CaCuAsF (space group P4/nmm), under uniaxial strain of +0.5% in the [100] direction / PBEsol / mean density of states in a window of roughly ±0.2 eV centred on EF: 0.402 states/eV per atom / elastic strain energy: 0.219 meV per atom / uniaxial stress σ (positive in tension): 0.282 GPa
Fe₃Co₄Pd (space group Pm), biaxially strained by +1.5% in the (001) plane / PBEsol / mean density of states in a window of roughly ±0.2 eV centred on EF: 0.898 states/eV per atom / spin polarization around the Fermi energy: -65.62 % / largest local magnetic moment (spin contribution): 2.655 μB / elastic strain energy: 2.419 meV per atom / mean in-plane stress σ∥ (positive = tensile): 2.216 GPa
La₆InSn₂ (space group P6̄2m) / vdW-DF3-opt1 / mean density of states in a window of roughly ±0.2 eV centred on EF: 1.478 states/eV per atom
LuRh₂Ni (space group P4/mmm) / LDA / mean density of states in a window of roughly ±0.2 eV centred on EF: 1.232 states/eV per atom / average vF: 3.063 10⁵ m/s
CaYAu₂Sn₂ (space group P3̄m1) / SOGGA / mean density of states in a window of roughly ±0.2 eV centred on EF: 0.473 states/eV per atom
Ba2FeTaO6 (space group P4/mmm), +0.8% biaxial strain in the (001) plane / BLYP (remark: not the ground state) / mean density of states in a window of roughly ±0.2 eV centred on EF: 0.224 states/eV per atom / spin polarization around the Fermi energy: -64.71 % / largest local magnetic moment (spin contribution): 3.655 μB / elastic strain energy: 1.249 meV per atom / mean in-plane stress σ∥ (positive = tensile): 1.782 GPa
AgCu₈ (space group P3̄1m), +1% axial strain along [11̄00] at fixed cross-section / PBEsol (remark: doubtful: the k-mesh, or the interpolation on it, may be too coarse) / mean density of states in a window of roughly ±0.2 eV centred on EF: 0.267 states/eV per atom
GeSnC (space group Ima2) / LDA / mean density of states in a window of roughly ±0.2 eV centred on EF: 0.350 states/eV per atom